{"compound": "orthorhombic Al6Rh5", "space_group": "Immm", "method": "r2SCAN", "reflectance (450 nm) [%]": 43, "reflectance (550 nm) [%]": 57, "reflectance (633 nm) [%]": 59, "reflectance (650 nm) [%]": 59}